compound & system & method & remark & result \\
\hline
copper-doped ZnTe (F-43m) with a dopant concentration of 5.6×10²⁰ atoms/cm³ (3.12% of the zinc replaced) & periodically arranged neutral impurities, cell dimensions from r2SCAN+rVV10 for the undoped crystal, no spin-orbit interaction & LAK on r²SCAN geometries & not checked against measurements & E_VBM − EF of the pure host at equal hole concentration with a homogeneous compensating background charge 0.161 eV \\
Sb-doped 2H-MoS2 (P63/mmc) with 2.08% of S sites substituted (7.7×10²⁰ cm⁻³) & layered bulk, neutral dopants in a periodic supercell, undoped r2SCAN+rVV10 lattice parameters, without SOC & LAK on r²SCAN+rVV10 geometries & not checked against measurements & EF depth below EV (undoped host in the RBA, same hole density p) 0.386 eV; g(EF) of the undoped host in the rigid-band model at equal hole concentration 3.3e+21 per eV per cm³ \\
Mg-doped GaAlAs2 (P-4m2, 1.4×10²¹ cm⁻³, 12.5% of Ga sites substituted) & ordered alloy, neutral dopants in a periodic supercell, undoped r2SCAN lattice parameters, without SOC & TASK on r²SCAN geometries & not checked against measurements & VBM position above EF 0.255 eV; energy difference between the conduction band edge and the Fermi level (Ec − EF) 2.399 eV \\
2H-MoSe2 (P63/mmc) with P on 1% of the Se sites (3.2×10²⁰ cm⁻³) & bulk layered crystal, periodic array of neutral dopants, at the undoped r2SCAN+rVV10 lattice, no spin-orbit coupling & TASK on r²SCAN+rVV10 geometries & not checked against measurements & VBM position above EF 0.141 eV; energy difference between the conduction band edge and the Fermi level (Ec − EF) 1.308 eV \\
Be-doped InAlP2 (P-4m2, 1.4×10²¹ cm⁻³, 12.5% of Al sites substituted) & ordered alloy, neutral dopants in a periodic supercell, undoped r2SCAN lattice parameters, without SOC & r²SCAN & not checked against measurements & VBM position above EF 0.294 eV; energy difference between the conduction band edge and the Fermi level (Ec − EF) 2.206 eV \\
phosphorus-doped ZnSe (F-43m) with a dopant concentration of 6.9×10²⁰ atoms/cm³ (3.12% of the selenium replaced) & periodic neutral impurities, r2SCAN lattice of the undoped host, spin-orbit coupling neglected & HSE06 on r²SCAN geometries & not checked against measurements & E_VBM − EF of the pure host at equal hole concentration with a homogeneous compensating background charge 0.151 eV \\
Si3Ge (space group P-4m2) in which Ga replaces 1.56% of the Ge atoms (1.9×10²⁰ cm⁻³) & ordered alloy, neutral dopants in a periodic supercell, undoped r2SCAN lattice parameters, without SOC & r²SCAN & not checked against measurements & E_VBM − EF of the pure host at equal hole concentration with a homogeneous compensating background charge 0.124 eV \\
Be-doped GaAlAs2 (P-4m2, 1.4×10²¹ cm⁻³, 12.5% of Al sites substituted) & ordered alloy, neutral dopants in a periodic supercell, undoped r2SCAN lattice parameters, without SOC & HSE06 on r²SCAN geometries & not checked against measurements & VBM position above EF 0.298 eV; energy difference between the conduction band edge and the Fermi level (Ec − EF) 2.026 eV \\
germanium-doped GaSb (F-43m) with a dopant concentration of 2.7×10²⁰ atoms/cm³ (1.56% of the antimony replaced) & periodically arranged neutral impurities, cell dimensions from r2SCAN+rVV10 for the undoped crystal, no spin-orbit interaction & TASK on r²SCAN geometries & not checked against measurements & EF depth below EV (undoped host in the RBA, same hole density p) 0.175 eV; g(EF) of the undoped host in the rigid-band model at equal hole concentration 2.5e+21 per eV per cm³ \\
magnesium-doped BAs (F-43m) with a dopant concentration of 5.7×10²⁰ atoms/cm³ (1.56% of the boron replaced) & periodic neutral impurities, r2SCAN lattice of the undoped host, spin-orbit coupling neglected & LAK on r²SCAN geometries & not checked against measurements & E_VBM − EF of the pure host at equal hole concentration with a homogeneous compensating background charge 0.249 eV \\
crystalline GaSb (F-43m) containing 6.25 Be_Ga impurities per hundred Ga sites (1.1×10²¹ cm⁻³) & periodically arranged neutral impurities, cell dimensions from r2SCAN+rVV10 for the undoped crystal, no spin-orbit interaction & r²SCAN & not checked against measurements & E_VBM − EF of the pure host at equal hole concentration with a homogeneous compensating background charge 0.385 eV \\
InAlP2 (P-4m2) with 1.56% C substitution for P (3.4×10²⁰ cm⁻³) & ordered alloy, neutral dopants in a periodic supercell, undoped r2SCAN lattice parameters, without SOC & r²SCAN & not checked against measurements & VBM position above EF 0.147 eV; energy difference between the conduction band edge and the Fermi level (Ec − EF) 2.058 eV \\